DFT results

Formula & System & Functional & Remark & Result \\
\hline
bare Ru(0001) surface & HfI4 adsorbed on a full inhibitor layer of trimethoxy(propyl)silane (bound by Si(nPr)(OMe)3 → SiC6H15O3* + ½ H2; 1.9 per nm²), less one molecule per cell,, A = 1.57 nm² per cell & transition-state theory on rev-vdW-DF2//r2SCAN+rVV10 & not checked against measurements; with estimated vibrations & activation energy for molecular desorption from the Arrhenius equation at 250 °C 4.48 eV; log10 of the rate constant for non-dissociative desorption in s⁻¹ at 150 °C -34.9; log10 of the rate constant for non-dissociative desorption in s⁻¹ at 250 °C -24.7; log10 of the rate constant for non-dissociative desorption in s⁻¹ at 350 °C -17.8 \\
amorphous SiO₂ surface with an OH density of 4.1 nm⁻² & bis(ethylcyclopentadienyl)ruthenium adsorbed on a full inhibitor layer of (diethylamino)trimethylsilane (bound by SiMe3(NEt2) + H* → SiC3H9* + C4H11N; 2.8 per nm²), less one molecule per cell,, A = 1.45 nm² per cell & transition-state theory on r2SCAN+rVV10 & not checked against measurements; one patch of a glass that a learned potential made; the slab has a lower form; with estimated vibrations & activation energy for molecular desorption from the Arrhenius equation at 250 °C 0.71 eV; log10 of the frequency factor for molecular desorption in s⁻¹ at 250 °C 18.2; log10 of the rate constant for non-dissociative desorption in s⁻¹ at 150 °C 9.8; log10 of the rate constant for non-dissociative desorption in s⁻¹ at 250 °C 11.4; log10 of the rate constant for non-dissociative desorption in s⁻¹ at 350 °C 12.5 \\
amorphous Si₃N₄ film surface with NH₂ and NH site densities of 4.3 and 4.3 nm⁻², respectively & MoO2Cl2 adsorbed on a full inhibitor layer of butylamine (bound by BuNH2 → C4H11N*; 1.7 per nm²), A = 1.16 nm² per cell & transition-state theory on rev-vdW-DF2//r2SCAN+rVV10 & not checked against measurements; one patch of a glass that a learned potential made; the slab has a lower form; with estimated vibrations & activation energy for molecular desorption from the Arrhenius equation at 400 °C 1.55 eV; log10 of the rate constant for non-dissociative desorption in s⁻¹ at 250 °C 2.0; log10 of the rate constant for non-dissociative desorption in s⁻¹ at 400 °C 5.3; log10 of the rate constant for non-dissociative desorption in s⁻¹ at 550 °C 7.4 \\
amorphous HfO₂ surface with an OH density of 6.7 nm⁻² & methoxo(methyl)bis(methylcyclopentadienyl)hafnium adsorbed on a full inhibitor layer of acetic acid (bound by AcOH + OH* → C2H3O2* + H2O; 6.7 per nm²), less one molecule per cell,, A = 1.19 nm² per cell & transition-state theory on ωB97M-V//r2SCAN+rVV10 & not checked against measurements; one patch of a glass that a learned potential made; with estimated vibrations & activation energy for molecular desorption from the Arrhenius equation at 250 °C 0.76 eV; log10 of the rate constant for non-dissociative desorption in s⁻¹ at 150 °C 9.6; log10 of the rate constant for non-dissociative desorption in s⁻¹ at 250 °C 11.4; log10 of the rate constant for non-dissociative desorption in s⁻¹ at 350 °C 12.6 \\
bare W(110) surface & methoxo(methyl)bis(methylcyclopentadienyl)hafnium adsorbed on a full inhibitor layer of bis(dimethylamino)dimethylsilane (bound by SiMe2(NMe2)2 → SiC4H12N* + C2H6N*; 1.3 per nm²), A = 1.48 nm² per cell & transition-state theory on optB88-vdW//r2SCAN+rVV10 & not checked against measurements; with estimated vibrations & activation energy for molecular desorption from the Arrhenius equation at 250 °C 0.85 eV; log10 of the rate constant for non-dissociative desorption in s⁻¹ at 150 °C 8.6; log10 of the rate constant for non-dissociative desorption in s⁻¹ at 250 °C 10.5; log10 of the rate constant for non-dissociative desorption in s⁻¹ at 350 °C 11.8 \\
clean TiN (100) facet & MoF6 adsorbed on a full inhibitor layer of butylphosphonic acid (bound by BuPO3H2 → PC4H10O3* + ½ H2; 5.6 per nm²), A = 1.78 nm² per cell & transition-state theory on rev-vdW-DF2//r2SCAN+rVV10 & not checked against measurements; the adsorbed precursor is ionized, so this holds only at about one per cell; with estimated vibrations & activation energy for molecular desorption from the Arrhenius equation at 400 °C 0.81 eV; log10 of the rate constant for non-dissociative desorption in s⁻¹ at 250 °C 7.5; log10 of the rate constant for non-dissociative desorption in s⁻¹ at 400 °C 9.2; log10 of the rate constant for non-dissociative desorption in s⁻¹ at 550 °C 10.3 \\
bare Mo(110) & hexafluoroacetylacetone (enol) adsorbed, 1.12 nm² cell & transition-state theory on optB88-vdW//r2SCAN+rVV10 & not checked against measurements & activation energy for molecular desorption from the Arrhenius equation at 250 °C 3.17 eV; log10 of the rate constant for non-dissociative desorption in s⁻¹ at 150 °C -18.3; log10 of the rate constant for non-dissociative desorption in s⁻¹ at 250 °C -11.1; log10 of the rate constant for non-dissociative desorption in s⁻¹ at 350 °C -6.2; log10 of the rate constant for non-dissociative desorption in s⁻¹ at 450 °C -2.7 \\
amorphous Al₂O₃ surface with an OH density of 7.2 nm⁻² & tetrakis(tert-butoxo)hafnium adsorbed, A = 2.22 nm² per cell & transition-state theory on optB88-vdW//r2SCAN+rVV10 & not checked against measurements; includes a surface proton's move; one patch of a glass that a learned potential made; the slab has a lower form & activation energy for molecular desorption from the Arrhenius equation at 250 °C 2.19 eV; log10 of the rate constant for non-dissociative desorption in s⁻¹ at 150 °C -1.2; log10 of the rate constant for non-dissociative desorption in s⁻¹ at 250 °C 3.8; log10 of the rate constant for non-dissociative desorption in s⁻¹ at 350 °C 7.2; log10 of the rate constant for non-dissociative desorption in s⁻¹ at 450 °C 9.6 \\
bare Pt(111) surface & butanethiol adsorbed, A = 1.07 nm² per cell & transition-state theory on r2SCAN+rVV10 & its electronic state is in doubt & activation energy for molecular desorption from the Arrhenius equation at 250 °C 1.92 eV; log10 of the frequency factor for molecular desorption in s⁻¹ at 250 °C 18.0; log10 of the rate constant for non-dissociative desorption in s⁻¹ at 150 °C -4.9; log10 of the rate constant for non-dissociative desorption in s⁻¹ at 250 °C -0.5; log10 of the rate constant for non-dissociative desorption in s⁻¹ at 350 °C 2.4; log10 of the rate constant for non-dissociative desorption in s⁻¹ at 450 °C 4.5 \\
amorphous Ta₂O₅ surface with an OH density of 4.7 nm⁻² & trichloro(cyclopentadienyl)hafnium adsorbed, A = 1.27 nm² per cell & transition-state theory on rev-vdW-DF2//r2SCAN+rVV10 & not checked against measurements; includes a surface proton's move; one patch of a glass that a learned potential made; the slab has a lower form & activation energy for molecular desorption from the Arrhenius equation at 250 °C 1.69 eV; log10 of the rate constant for non-dissociative desorption in s⁻¹ at 150 °C -1.3; log10 of the rate constant for non-dissociative desorption in s⁻¹ at 250 °C 2.5; log10 of the rate constant for non-dissociative desorption in s⁻¹ at 350 °C 5.1; log10 of the rate constant for non-dissociative desorption in s⁻¹ at 450 °C 7.0 \\
bare Cu(111) & RuO4 adsorbed on a full inhibitor layer of CF3COOH (bound by CF3COOH → C2O2F3* + ½ H2; 6.1 per nm²), less one molecule per cell,, 1.48 nm² cell & transition-state theory on optB88-vdW//r2SCAN+rVV10 & not checked against measurements; the inhibitors move aside, over an unknown barrier; with estimated vibrations & activation energy for molecular desorption from the Arrhenius equation at 250 °C 2.60 eV; log10 of the rate constant for non-dissociative desorption in s⁻¹ at 150 °C -13.9; log10 of the rate constant for non-dissociative desorption in s⁻¹ at 250 °C -8.0; log10 of the rate constant for non-dissociative desorption in s⁻¹ at 350 °C -4.0 \\